DFT results

* BaLaAlTiO6 in P4bm, ion: H, by: interstitial, directions: 1: a learned potential (on structures that it relaxed and DFT didn't) migration barrier for interstitial H along the easiest path, by a learned potential 0.32 eV
* BaZnO2 in P3121, ion: H, by: interstitial, directions: 1: a learned potential (on structures that it relaxed and DFT didn't) migration barrier for interstitial H along the easiest path, by a learned potential 0.59 eV